First-principles data

FeLa₂O₆Sn (R-3, No. 148), Y atom occupying a La lattice site (YLa), 1 out of 6 | GGA-PBEsol (remark: not the ground state) | cell spin magnetic moment 12 μ_B | maximum site-projected spin moment 3.457 μ_B
O₄SiZn₂ phase II, H atom occupying an O lattice site (HO), 1 out of 16 | DFT-LDA | cell spin magnetic moment 0.963 μ_B | maximum site-projected spin moment 0.149 μ_B
C₂N₄Si (Pn-3m, No. 224), Li atom occupying a C lattice site (LiC), 1 out of 16 | r2SCAN+rVV10 | cell spin magnetic moment 3 μ_B | maximum site-projected spin moment 0.948 μ_B
SrCu2B2O6 (I4/mcm), Ge substituting for B, 1 in 8 | N12 (remark: not the ground state) | cell spin magnetic moment 4.932 μ_B | maximum site-projected spin moment 0.534 μ_B
K2FeO6I (Fm-3m), neutral I vacancy, 40-atom cell | r²SCAN (remark: not the ground state; doubtful: the moment doesn't fit the electron count, so bands are partly filled on this k-mesh) | cell spin magnetic moment 13.67 μ_B | maximum site-projected spin moment 4.050 μ_B
AlLaO₆W (P312, No. 149), Ti atom occupying a La lattice site (TiLa), 1 out of 6 | r²SCAN | cell spin magnetic moment 1 μ_B | maximum site-projected spin moment 0.637 μ_B
O₆RhScSr₃ (R-3c, No. 167), Ag atom occupying a Sr lattice site (AgSr), 1 out of 12 | DFT-LDA (remark: doubtful) | cell spin magnetic moment 0.014 μ_B | maximum site-projected spin moment 0.002 μ_B
Lu₂O₄Zn (C2/m, No. 12), Zr atom occupying a Lu lattice site (ZrLu) (site 2 of 2), 1 out of 8 | r²SCAN | cell spin magnetic moment 1 μ_B | maximum site-projected spin moment 0.146 μ_B
CaO₄Se (I4₁/a, No. 88), neutral vacancy on the Ca sublattice (VCa), 24-site supercell | rev-vdW-DF2 | cell spin magnetic moment 2 μ_B | maximum site-projected spin moment 0.257 μ_B
Cd₃Mg₂SSe₄ (Imm2, No. 44), As atom occupying a Se lattice site (AsSe) (next to 1 Cd and 3 Mg), 1 out of 12 | r²SCAN | cell spin magnetic moment 1 μ_B | maximum site-projected spin moment 0.419 μ_B
Ga₂Te₃ (I4₁md, No. 109), P atom occupying a Te lattice site (PTe) (2-fold site), 1 out of 18 | GGA-PBEsol (remark: doubtful: the moment doesn't fit the electron count, so bands are partly filled on this k-mesh) | cell spin magnetic moment 0.663 μ_B | maximum site-projected spin moment 0.254 μ_B
Ba₂LaO₆Ru (P-1, No. 2), Ge atom occupying an O lattice site (GeO) (site 2 of 3), 1 out of 18 | GGA-PBEsol (remark: not the ground state; doubtful: two programs disagree under PBEsol) | cell spin magnetic moment 7 μ_B
B₄CuLi₆O₁₀ (P1, No. 1), neutral vacancy on the Li sublattice (VLi) (site 2 of 6), 42-site supercell | r²SCAN | cell spin magnetic moment 1 μ_B | maximum site-projected spin moment 0.672 μ_B
ilmenite-type GeMgO₃ (R-3, No. 148), Mn atom occupying a Mg lattice site (MnMg), 1 out of 8 | PBEsol+SOC | cell spin magnetic moment 4.999 μ_B | maximum site-projected spin moment 4.416 μ_B | largest absolute orbital contribution to an atom's magnetic moment 0.000 μ_B
chalcopyrite CuGaSe2 (I-42d), Ni substituting for Ga, 1 in 10 | GGA-PBEsol (remark: doubtful: the moment doesn't fit the electron count, so bands are partly filled on this k-mesh) | cell spin magnetic moment 2.15 μ_B | maximum site-projected spin moment 0.940 μ_B
Al₂Ga₂NP₃ (P3m1, No. 156), neutral antisite N on the Al sublattice (NAl) (next to 4 P), 32-site supercell | SOGGA11-X (remark: doubtful) | cell spin magnetic moment 0.500 μ_B | maximum site-projected spin moment 0.062 μ_B
AgBC₄N₄ (P-43m, No. 215), Ti atom occupying an Ag lattice site (TiAg), 1 out of 4 | GGA-PBEsol | cell spin magnetic moment 1 μ_B | maximum site-projected spin moment 0.484 μ_B
CaCl₆Li₂Mg (R3, No. 146), Cu atom occupying a Ca lattice site (CuCa), 1 out of 4 | r2SCAN+rVV10 | cell spin magnetic moment 1 μ_B | maximum site-projected spin moment 0.596 μ_B
Cl₆LiNa₂Sc (R3, No. 146), neutral vacancy on the Na sublattice (VNa) (site 2 of 2), 40-site supercell | r²SCAN | cell spin magnetic moment 0.999 μ_B | maximum site-projected spin moment 0.083 μ_B
Cl₆Na₂PbSr (R3, No. 146), neutral H interstitial (Hᵢ), 40-site supercell | GGA-PBEsol | cell spin magnetic moment 1 μ_B | maximum site-projected spin moment 0.307 μ_B
CaGeMg (P4/nmm, No. 129), As atom occupying a Ge lattice site (AsGe), 1 out of 8 | TM (remark: doubtful) | cell spin magnetic moment 0.199 μ_B | maximum site-projected spin moment 0.008 μ_B
Ba₃O₅Si (I4/mcm, No. 140), Cs atom occupying a Ba lattice site (CsBa) (8-fold site), 1 out of 12 | GGA-PBEsol | cell spin magnetic moment 1 μ_B | maximum site-projected spin moment 0.287 μ_B
Mg3V2O8 (Cmce), Fe substituting for Mg (site 2 of 2), 1 in 6 | GGA-PBEsol | cell spin magnetic moment 4 μ_B | maximum site-projected spin moment 3.343 μ_B
RbInBiH (R3m), Te substituting for Bi, 1 in 8 | DFT-LDA (remark: doubtful) | cell spin magnetic moment 0.001 μ_B | maximum site-projected spin moment 0.000 μ_B